Compound & Space group & Case & Functional & Work function φ [eV] \\
\hline
La6GeTe3S2 & C2/m, no. 12 & (010) face, 6.4-Å-thick slab & r2SCAN & 2.4 \\